DFT results

- beta-N4Si3, In_Si: DD-RSH-CAM (remark: a lower state may be missing; this method missed its lab check) transition level above valence band (0/-1) 1.36 eV, transition level below conduction band (0/-1) 5.53 eV
- N substituting for Se in free-standing monolayer 1T-SnSe2: rev-vdW-DF2 (remark: such values missed their lab check) transition level above valence band (0/-1) 0.49 eV, transition level below conduction band (0/-1) 0.23 eV, transition level relative to the vacuum level (0/-1) -5.69 eV
- α-Al2O3, Ir_Al, ground-state configuration in each charge state: HSE06 (remark: not checked against measurements) transition level above valence band (+2/+1) 1.10 eV, pressure coefficient of the transition level's height above the valence band (+2/+1) -8 meV/GPa, pressure coefficient of the transition level's depth below the conduction band (+2/+1) 60 meV/GPa
- 2H-Se2W, Hf_W: r2SCAN+rVV10 with HSE06 band edges (remark: spin-orbit coupling matters here, and is left out; less sure for a partly filled d or f shell) transition level above valence band (-1/-2) 0.78 eV, transition level below conduction band (-1/-2) 0.73 eV
- tungstenite (S2W) (space group P6_3/mmc), Pd_W: DD-RSH-CAM (remark: less sure for a partly filled d or f shell) transition level above valence band (0/-1) 0.67 eV, transition level below conduction band (0/-1) 0.95 eV
- Al_S defect in a free-standing 2H-MoS2 monolayer: dielectric-dependent range-separated hybrid r2SCAN (remark: such values missed their lab check) transition level above valence band (-1/-2) 2.85 eV, transition level below conduction band (-1/-2) -0.10 eV, transition level relative to the vacuum level (-1/-2) -3.81 eV
- bixbyite O3Y2, Sn_Y, at the 8a Wyckoff position with 6 O nearest neighbours, average distance 2.28 Å: HSE06 (remark: the host's gap may be too narrow; this method missed its lab check) transition level above valence band (+1/-1) 4.00 eV, transition level below conduction band (+1/-1) 1.66 eV
- CdI2-type HfS2, Cu_i: r2SCAN+rVV10 with HSE06 band edges + a hydrogenic model with r2SCAN's band mass (remark: a lower state may be missing; less sure for a partly filled d or f shell) transition level above valence band (+1/0) 1.83 eV, transition level below conduction band (+1/0) 0.02 eV
- ferroelectric orthorhombic HfO2, Ag_i: HSE06 (remark: a lower state may be missing; the carriers may be the host's own; less sure for a partly filled d or f shell; the host's gap may be too narrow; this method missed its lab check) transition level above valence band (+3/+2) 0.73 eV, transition level below conduction band (+3/+2) 5.34 eV, transition level above valence band (+2/+1) 1.24 eV, transition level below conduction band (+2/+1) 4.83 eV, transition level above valence band (+1/-1) 4.52 eV, transition level below conduction band (+1/-1) 1.55 eV
- t-O2Zr, K_Zr: HSE06 (remark: the host's gap may be too narrow) transition level above valence band (-1/-3) 1.85 eV, transition level below conduction band (-1/-3) 3.89 eV
- cubic diamond (C), O_C–Al_C, ground-state configuration in each charge state: HSE06 transition level above valence band (+1/0) 1.06 eV, pressure coefficient of the transition level's height above the valence band (+1/0) 7 meV/GPa, pressure coefficient of the transition level's depth below the conduction band (+1/0) -1 meV/GPa
- hexagonal La2O3, Mo_i: DD-RSH-CAM (remark: a lower state may be missing; less sure for a partly filled d or f shell; r2SCAN misplaces the host's 4f levels; a charge may not be stable; the host's gap may be too wide; this method missed its lab check) transition level above valence band (+5/+4) 2.29 eV, transition level below conduction band (+5/+4) 3.99 eV
- anatase O2Ti (space group I4_1/amd), V_O–Al_Ti, ground-state configuration in each charge state: DD-r2SCAN (remark: not checked against measurements) transition level above valence band (+2/+1) 0.79 eV, pressure coefficient of the transition level's height above the valence band (+2/+1) -11 meV/GPa, pressure coefficient of the transition level's depth below the conduction band (+2/+1) 10 meV/GPa
- ordered inverse spinel O4SnZn2 (space group P4_122), Bi_Zn, at the 4c position, 4 × O at ⟨d⟩ = 1.99 Å: DD-RSH-CAM (remark: spin-orbit coupling matters here, and is left out; the host's gap may be too wide) transition level above valence band (+2/+1) 1.81 eV, transition level below conduction band (+2/+1) 2.97 eV
- P substituting for Se in free-standing monolayer 1T-HfSe2: HSE06 (remark: such values missed their lab check) transition level above valence band (+2/+1) -0.41 eV, transition level below conduction band (+2/+1) 1.77 eV, transition level relative to the vacuum level (+2/+1) -6.54 eV, transition level above valence band (+1/-1) 0.24 eV, transition level below conduction band (+1/-1) 1.12 eV, transition level relative to the vacuum level (+1/-1) -5.90 eV
- wurtzite GaN, B_N: r2SCAN with HSE06 band edges (remark: an unsure finite-size correction; the host's gap may be too narrow) transition level above valence band (+4/0) 1.15 eV, transition level below conduction band (+4/0) 2.06 eV